Simulation summary

Q: What does r2SCAN on r2SCAN+rVV10 geometries give for the reaction Si-OH + HBr → Si-Br + H2O of one molecule with one Si-OH bond in non-crystalline SiO<sub>2</sub> with 1 mol of OH per 6 mol of Si (simulation cell Si<sub>36</sub>O<sub>75</sub>H<sub>6</sub>) (single typical site, bond length 1.61 Å, target Si coordination: 4 O, leaving O coordination: 1 H and 1 Si, angle to the bond at O: 120°) (remark: barely checked against measurements; the glass is a bond-switching model; probably about 0.2 eV too low, to judge by coupled cluster on molecules; leaves out any barrier to the bond's final parting)?
A: The barrier height ΔE‡ relative to the infinitely separated molecule and glass is 1.26 eV and the activation barrier ΔE‡ referenced to the molecule's most stable precursor state at the bond is 0.12 eV.

Task: estimate the PBE0-D3(BJ) on r2SCAN+rVV10 geometries result for the reaction Si-O + H2 → Si-H + H-O of one molecule with one Si-O bond in amorphous Al2SiO5 (at one 1.61 Å bond picked for a low product, with the attacked Si bonded to 4 O, and the leaving O to 1 Si and 1 Al at an angle of 113° to the bond) (remark: barely checked against measurements; a learned potential made the glass; other bonds change too; probably about 0.2 eV too low, to judge by coupled cluster on molecules; the search is unsure in glasses with a metal; the highest of 2 saddles).
Answer: barrier height ΔE‡ relative to the infinitely separated molecule and glass 1.63 eV and activation barrier ΔE‡ referenced to the molecule's most stable precursor state at the bond 1.84 eV

Q: What does HSE06-D3(BJ)//r2SCAN+rVV10 with a ωB97M-V cluster correction give for the etch step (*Si)SiCl3 + Br(g) → *Si• + SiBrCl3(g) (Br• breaking the last Si-Si back bond; once the site has reacted with 2 Cl2) on Si(100)-(2×1):Cl with one Cl on each dimer atom (surface unit cell of 1.18 nm²) (remark: r2SCAN+rVV10 missed its lab check on barriers; a lower path may exist; includes the strain of a crowded layer; semilocal DFT tends to lower or remove radicals' barriers; without the halogen atom's spin-orbit coupling)?
A: The transition state energy with respect to the separated reactants is 0.59 eV.

Task: estimate the PBE0-D3(BJ) on r2SCAN+rVV10 geometries result for the reaction Si-C + CH3OH → Si-OCH3 + H-C of one molecule with one Si-C bond in amorphous SiOCN with 11% H (modelled as Si40O40N18C10H14) (at one 1.98 Å bond picked for a low transition state and for a low product, with the attacked Si bonded to 2 O, 1 N and 1 C, and the leaving C to 2 H and 2 Si at angles of 97°, 109° and 140° to the bond) (remark: barely checked against measurements; the glass is a bond-switching model; probably about 0.2 eV too low, to judge by coupled cluster on molecules).
Answer: barrier height ΔE‡ relative to the infinitely separated molecule and glass 0.40 eV and activation barrier ΔE‡ referenced to the molecule's most stable precursor state at the bond 0.12 eV

Task: estimate the r2SCAN on r2SCAN+rVV10 geometries result for the reaction C=C + NH3 → C(NH2)-CH of one molecule with one C=C bond in a-C:H with 36 at.% H (modeled as C<sub>96</sub>H<sub>54</sub>) (at one 1.35 Å bond picked as typical, with the attacked C bonded to 3 C, and the double bond's other C to 1 H and 2 C at angles of 120° and 124° to the bond) (remark: barely checked against measurements; the glass is a bond-switching model; probably about 0.2 eV too low, to judge by coupled cluster on molecules).
Answer: barrier height ΔE‡ relative to the infinitely separated molecule and glass 3.68 eV and activation barrier ΔE‡ referenced to the molecule's most stable precursor state at the bond 3.90 eV

Task: estimate the PBE0-D3(BJ) on r2SCAN+rVV10 geometries result for the reaction Al-O + H2 → Al-H + H-O of one molecule with one Al-O bond in amorphous phase of LaAlO<sub>3</sub> (avg. over 3 typical bond sites) (remark: barely checked against measurements; a learned potential made the glass; probably about 0.2 eV too low, to judge by coupled cluster on molecules; the search is unsure in glasses with a metal; many such bonds gave no path; at some sites the attacked bond doesn't fully break).
Answer: barrier height ΔE‡ relative to the infinitely separated molecule and glass 2.13 eV

Task: estimate the RPBE//r2SCAN+rVV10 result for the reaction GaCH3(g) + NH2* → NH(GaH(CH3))* (insertion in a surface bond) at a surface In atom on (0001) surface of InN, hydrogen-terminated away from the reaction site (0.75 ML H coverage, H on an adjacent In, 1.30 nm² surface cell) (remark: not checked against measurements; the path was followed in a higher electronic state; the surface rearranged as it relaxed).
Answer: E<sub>TS</sub> relative to separated reactants -0.19 eV and reverse barrier 0.68 eV

Task: estimate the r2SCAN on r2SCAN+rVV10 geometries result for the reaction Ca-O + HF → Ca-F + H-O of one molecule with one Ca-O bond in amorphous phase of CaMgSi<sub>2</sub>O<sub>6</sub> (one representative bond (d = 2.36 Å), attacked Ca with 6 O neighbours, leaving O with 1 Si, 1 Mg and 1 Ca neighbours at 104° and 129° to the bond) (remark: barely checked against measurements; a learned potential made the glass; other bonds change too; probably about 0.2 eV too low, to judge by coupled cluster on molecules; the search is unsure in glasses with a metal; the attacked bond doesn't fully break).
Answer: barrier height ΔE‡ relative to the infinitely separated molecule and glass 0.29 eV and activation barrier ΔE‡ referenced to the molecule's most stable precursor state at the bond 0.80 eV

Q: What does rev-vdW-DF2//r2SCAN+rVV10 give for the etch step (*N)3SiF + HCl(g) → (*N)2SiClF + *NH (HCl breaking the Si-N back bond) on a-Si<sub>3</sub>N<sub>4</sub> with 4.3 NH<sub>2</sub>/nm² and 4.3 NH/nm² (reacting Si: initial d(Si-F) = 1.61 Å, d(Si-N) = 1.74, 1.74, 1.75 Å, 1.74 Å bond broken, 1.16 nm² supercell) (remark: r2SCAN+rVV10 missed its lab check on barriers; a higher saddle may lie on the way; its edge-sharing tetrahedra may be unusually reactive; one patch of a glass that a learned potential made; one site of one small amorphous model; the saddle covers only a later part of the step; the surface is metastable, as it has a lower form)?
A: The TS energy relative to isolated reactants is 1.18 eV.

Task: estimate the rev-vdW-DF2 on r2SCAN+rVV10 geometries result for the reaction Si-O + H2 → Si-H + H-O of one molecule with one Si-O bond in ordinary-density a-SiO<sub>2</sub> constructed with a bond-switching algorithm (one site chosen for a low-lying TS, d(Si–O) = 1.64 Å, ∠Si–O–Si = 129°, 4 O on the attacked Si, 2 Si on the leaving O) (remark: barely checked against measurements; the glass is a bond-switching model; probably about 0.2 eV too low, to judge by coupled cluster on molecules).
Answer: barrier height ΔE‡ relative to the infinitely separated molecule and glass 1.96 eV and activation barrier ΔE‡ referenced to the molecule's most stable precursor state at the bond 2.05 eV

Task: estimate the r2SCAN on r2SCAN+rVV10 geometries result for the reaction Hf-O + H2 → Hf-H + H-O of one molecule with one Hf-O bond in amorphous phase of HfAl<sub>2</sub>O<sub>5</sub> (one site chosen for a low-lying TS, d(Hf–O) = 1.93 Å, ∠Hf–O–Hf = 150°, 7 O on the attacked Hf, 2 Hf on the leaving O) (remark: barely checked against measurements; a learned potential made the glass; probably about 0.2 eV too low, to judge by coupled cluster on molecules; the search is unsure in glasses with a metal; the attacked bond doesn't fully break).
Answer: barrier height ΔE‡ relative to the infinitely separated molecule and glass 1.52 eV and activation barrier ΔE‡ referenced to the molecule's most stable precursor state at the bond 0.85 eV

Task: estimate the r2SCAN+rVV10 result for the reaction Si-O + NH3 → Si-NH2 + H-O of one molecule with one Si-O bond in amorphous phase of ZrSiO<sub>4</sub> (for cleavage of one 1.68 Å bond chosen for its low final-state energy, with attack on Si bound to 4 O and the leaving O bridging 1 Si and 2 Zr at 101° and 129° to the cleaved bond) (remark: barely checked against measurements; a learned potential made the glass; other bonds change too; probably about 0.2 eV too low, to judge by coupled cluster on molecules; the search is unsure in glasses with a metal).
Answer: barrier height ΔE‡ relative to the infinitely separated molecule and glass 1.38 eV

Q: What does r2SCAN on r2SCAN+rVV10 geometries give for the reaction Si-O + CH3OH → Si-OCH3 + H-O of one molecule with one Si-O bond in a-SiOC (9 at.% C, H-free, Si<sub>42</sub>C<sub>10</sub>O<sub>64</sub> supercell) (avg. over 3 typical bond sites) (remark: barely checked against measurements; the glass is a bond-switching model; probably about 0.2 eV too low, to judge by coupled cluster on molecules)?
A: The barrier height ΔE‡ relative to the infinitely separated molecule and glass is 2.03 eV.

Q: What does HSE06-D3(BJ)//r2SCAN+rVV10 give for the reaction AsH3(g) → AsH2* + H* (dissociative adsorption; AsH2 goes to the Ge atom and H to the P atom) at the two atoms of one dimer (bare Ge and bare P) on clean germanium (001) surface with a 2×1 reconstruction (surface cell area 2.56 nm²) (remark: r2SCAN+rVV10 missed its lab check on barriers; its electronic state is in doubt)?
A: The E<sub>TS</sub> relative to separated reactants is -0.08 eV and the reverse barrier is 1.57 eV.

Q: What does r2SCAN+rVV10 give for the reaction O-H* + WF6 → O-WF5* + HF (first ligand exchange) on (010)-oriented β-Ga<sub>2</sub>O<sub>3</sub> with a hydroxylated surface, 5.8 terminal and 5.8 bridge-bonded OH per nm² (surface cell area 1.37 nm²) (remark: this method missed its lab check on barriers; a higher saddle may lie on the way; a lower path may exist)?
A: The E<sub>TS</sub> relative to separated reactants is -0.52 eV, the reverse activation energy from an intermediate is 0.75 eV and the ΔE‡_overall, largest rise from any state to a subsequent one, desorption step included is 0.78 eV.

Q: What does r2SCAN+rVV10 give for the reaction P=O + HCl → P(Cl)-OH of one molecule with one P=O bond in Si<sub>32</sub>P<sub>4</sub>O<sub>74</sub> model of phosphosilicate glass with one phosphorus atom per eight silicon atoms (lowest located in a site search for this bond type) (remark: barely checked against measurements; the glass is a bond-switching model; probably about 0.2 eV too low, to judge by coupled cluster on molecules)?
A: The barrier height ΔE‡ relative to the infinitely separated molecule and glass is 0.71 eV.

Q: What does rev-vdW-DF2//r2SCAN+rVV10 give for the reaction O-H* + TaCl5 → O-TaCl4* + HCl (first ligand exchange) on hydroxylated monoclinic ZrO2(-111), with 4.5 bridging OH per nm² (1.33 nm² cell) (remark: r2SCAN+rVV10 missed its lab check on barriers; the saddle covers only part of the step)?
A: The E<sub>TS</sub> relative to separated reactants is -1.81 eV and the ΔE‡_overall, largest rise from any state to a subsequent one, desorption step included is 0.99 eV.

Task: estimate the rev-vdW-DF2 on r2SCAN+rVV10 geometries result for the reaction Al-O + HBr → Al-Br + H-O of one molecule with one Al-O bond in amorphous phase of Al<sub>3</sub>O<sub>3</sub>N (for one typical Al–O bond of length 1.76 Å, Al bound to 2 O and 2 N, departing O bound to 3 Al, Al–O–Al angles of 93° and 137° to this bond) (remark: barely checked against measurements; a learned potential made the glass; other bonds change too; probably about 0.2 eV too low, to judge by coupled cluster on molecules; the search is unsure in glasses with a metal; the attacked bond doesn't fully break).
Answer: barrier height ΔE‡ relative to the infinitely separated molecule and glass 4.63 eV and activation barrier ΔE‡ referenced to the molecule's most stable precursor state at the bond 0.19 eV

Task: estimate the rev-vdW-DF2 on r2SCAN+rVV10 geometries result for the reaction Si-H + CH3OH → Si-OCH3 + H2 of one molecule with one Si-H bond in hydrogenated amorphous silicon carbide (SiC:H) with 42% H (modelled as Si40C44H60) (at one 1.5 Å bond picked for a low transition state and for a low product, with the attacked Si bonded to 1 H and 3 C, and the leaving H to 1 Si) (remark: barely checked against measurements; the glass is a bond-switching model; probably about 0.2 eV too low, to judge by coupled cluster on molecules).
Answer: barrier height ΔE‡ relative to the infinitely separated molecule and glass 1.37 eV and activation barrier ΔE‡ referenced to the molecule's most stable precursor state at the bond 1.48 eV

Task: estimate the r2SCAN+rVV10 result for the reaction Si-O + HBr → Si-Br + H-O of one molecule with one Si-O bond in amorphous SiO_x network with stoichiometry x = 1.75 (represented by Si<sub>40</sub>O<sub>70</sub>) (for one representative 1.63 Å Si–O bond, attacked Si coordinated by 4 O, leaving O by 2 Si, Si–O–Si angle 137°) (remark: barely checked against measurements; the glass is a bond-switching model; probably about 0.2 eV too low, to judge by coupled cluster on molecules).
Answer: barrier height ΔE‡ relative to the infinitely separated molecule and glass 1.51 eV and activation barrier ΔE‡ referenced to the molecule's most stable precursor state at the bond 1.67 eV

Task: estimate the rev-vdW-DF2 on r2SCAN+rVV10 geometries result for the reaction Si-CH3 + HBr → Si-Br + CH4 of one molecule with one Si-CH3 bond in methylated silica glass (SiCOH) with three Si atoms per methyl group (simulation cell Si<sub>30</sub>C<sub>10</sub>O<sub>55</sub>H<sub>30</sub>) (one site picked for a low-lying product, d(Si–C) = 1.84 Å, attacked Si bound to 3 O + 1 C, leaving C to 3 H + 1 Si, ∠Si–C–X = 111°, 111°, 111°) (remark: barely checked against measurements; the glass is a bond-switching model; probably about 0.2 eV too low, to judge by coupled cluster on molecules).
Answer: barrier height ΔE‡ relative to the infinitely separated molecule and glass 1.64 eV and activation barrier ΔE‡ referenced to the molecule's most stable precursor state at the bond 2.12 eV

Task: estimate the rev-vdW-DF2 on r2SCAN+rVV10 geometries result for the reaction Zn-O + CH3OH → Zn-OCH3 + H-O of one molecule with one Zn-O bond in amorphous phase of InGaZnO<sub>4</sub> (one scissile bond (1.97 Å, chosen for a low TS), attacked Zn center bound to 4 O, leaving-group O to 2 Zn and 2 In at 84°, 113° and 166° to the scissile bond) (remark: barely checked against measurements; a learned potential made the glass; other bonds change too; probably about 0.2 eV too low, to judge by coupled cluster on molecules; the search is unsure in glasses with a metal; the highest of 2 saddles; a higher saddle may lie on the way).
Answer: barrier height ΔE‡ relative to the infinitely separated molecule and glass 1.19 eV

Task: estimate the RPBE//r2SCAN+rVV10 result for the reaction TiCl4 → TiCl3* + Cl* (dissociative adsorption) on bare Ti(0001) (1.19 nm² cell) (remark: r2SCAN+rVV10 missed its lab check on barriers; its electronic state is in doubt; other bonds change too; r2SCAN+rVV10's magnetism here may be an artefact).
Answer: E<sub>TS</sub> relative to separated reactants -3.20 eV and backward barrier, largest climb from a minimum to a saddle 0.50 eV

Q: What does RPBE//r2SCAN+rVV10 give for the reaction MoO2Cl2 → MoO2Cl* + Cl* (dissociative adsorption) on Mo(110)-(2×1)-O surface (0.5 ML, threefold hollow sites) (surface cell area 1.12 nm²) (remark: r2SCAN+rVV10 missed its lab check on barriers; a lower path may exist; its electronic state is in doubt; other bonds change too; the path was followed in a higher electronic state)?
A: The E<sub>TS</sub> relative to separated reactants is -0.02 eV and the reverse barrier is 0.06 eV.

Q: What does r2SCAN+rVV10 give for the reaction Si-N + HCl → Si-Cl + H-N of one molecule with one Si-N bond in amorphous Si2N2O (at one 1.76 Å bond picked as typical, with the attacked Si bonded to 1 O and 3 N, and the leaving N to 3 Si at angles of 134° and 139° to the bond) (remark: barely checked against measurements; a learned potential made the glass; probably about 0.2 eV too low, to judge by coupled cluster on molecules)?
A: The barrier height ΔE‡ relative to the infinitely separated molecule and glass is 2.91 eV and the activation barrier ΔE‡ referenced to the molecule's most stable precursor state at the bond is 0.60 eV.

Task: estimate the r2SCAN on r2SCAN+rVV10 geometries result for the reaction Zn-O + H2O → Zn-OH + H-O of one molecule with one Zn-O bond in amorphous phase of ZnSnO<sub>3</sub> (for one 1.99 Å bond chosen as representative, with 4 O around the Zn under attack and 4 Zn around the leaving O, at 90°, 109° and 113° to the bond) (remark: barely checked against measurements; a learned potential made the glass; other bonds change too; probably about 0.2 eV too low, to judge by coupled cluster on molecules; the search is unsure in glasses with a metal; the energy may include a settling of the glass).
Answer: barrier height ΔE‡ relative to the infinitely separated molecule and glass 1.91 eV

Task: estimate the PBE0-D3(BJ) on r2SCAN+rVV10 geometries result for the reaction Mg-O + H2 → Mg-H + H-O of one molecule with one Mg-O bond in amorphous phase of MgSiO<sub>3</sub> (single 1.91 Å bond chosen for low E<sub>TS</sub>, 5 O around the attacked Mg, 1 Si and 2 Mg around the leaving O, whose other bonds make 88° and 170° with this one) (remark: barely checked against measurements; a learned potential made the glass; other bonds change too; probably about 0.2 eV too low, to judge by coupled cluster on molecules; the search is unsure in glasses with a metal; the attacked bond doesn't fully break).
Answer: barrier height ΔE‡ relative to the infinitely separated molecule and glass 1.13 eV and activation barrier ΔE‡ referenced to the molecule's most stable precursor state at the bond 1.22 eV

Q: What does PBE0-D3(BJ) on r2SCAN+rVV10 geometries give for the reaction S-S + CH3OH → S-OCH3 + H-S of one molecule with one S-S bond in amorphous phase of GeS<sub>2</sub> (avg. over 3 typical bond sites) (remark: barely checked against measurements; a learned potential made the glass; probably about 0.2 eV too low, to judge by coupled cluster on molecules)?
A: The barrier height ΔE‡ relative to the infinitely separated molecule and glass is 2.80 eV and the activation barrier ΔE‡ referenced to the molecule's most stable precursor state at the bond is 3.15 eV.

Task: estimate the PBE0-D3(BJ) on r2SCAN+rVV10 geometries result for the reaction La-O + H2O → La-OH + H-O of one molecule with one La-O bond in amorphous phase of La<sub>2</sub>Hf<sub>2</sub>O<sub>7</sub> (site picked for a low product: 2.5 Å bond, attacked La coordinated by 7 O, leaving O coordinated by 2 Hf and 1 La at 105°, 108° to the bond) (remark: barely checked against measurements; a learned potential made the glass; other bonds change too; probably about 0.2 eV too low, to judge by coupled cluster on molecules; the search is unsure in glasses with a metal; the attacked bond doesn't fully break; the energy may include a settling of the glass).
Answer: barrier height ΔE‡ relative to the infinitely separated molecule and glass -0.15 eV

Q: What does rev-vdW-DF2 on r2SCAN+rVV10 geometries give for the reaction B-O + HBr → B-Br + H-O of one molecule with one B-O bond in BPSG with an atomic ratio B:P:Si = 3:2:14 (modeled as Si<sub>28</sub>B<sub>6</sub>P<sub>4</sub>O<sub>75</sub>) (at one 1.38 Å bond of the attacked BO3 unit, selected for low transition-state energy, the leaving O bridging 1 B and 1 Si at an angle of 127°) (remark: barely checked against measurements; the glass is a bond-switching model; probably about 0.2 eV too low, to judge by coupled cluster on molecules)?
A: The barrier height ΔE‡ relative to the infinitely separated molecule and glass is 0.72 eV and the activation barrier ΔE‡ referenced to the molecule's most stable precursor state at the bond is 1.16 eV.

Q: What does r2SCAN+rVV10 give for the reaction B-C + CH3OH → B-OCH3 + H-C of one molecule with one B-C bond in amorphous SiBCN with 8% H (modelled as Si28B24N54C8H10) (at one 1.6 Å bond picked as typical, with the attacked B bonded to 2 N and 1 C, and the leaving C to 2 B and 2 Si at angles of 92°, 118° and 121° to the bond) (remark: barely checked against measurements; the glass is a bond-switching model; this glass's gap and easiest reactions may be those of defects; probably about 0.2 eV too low, to judge by coupled cluster on molecules)?
A: The barrier height ΔE‡ relative to the infinitely separated molecule and glass is 2.37 eV.

Task: estimate the r2SCAN+rVV10 result for the reaction Si-O + HCl → Si-Cl + H-O of one molecule with one Si-O bond in BSG oxide with a 4:15 B-to-Si atomic ratio (simulation cell Si<sub>30</sub>B<sub>8</sub>O<sub>72</sub>) (for one representative 1.62 Å Si–O bond, attacked Si coordinated by 4 O, leaving O by 2 Si, Si–O–Si angle 130°) (remark: barely checked against measurements; the glass is a bond-switching model; probably about 0.2 eV too low, to judge by coupled cluster on molecules; the highest of 2 saddles).
Answer: barrier height ΔE‡ relative to the infinitely separated molecule and glass 1.50 eV and activation barrier ΔE‡ referenced to the molecule's most stable precursor state at the bond 0.90 eV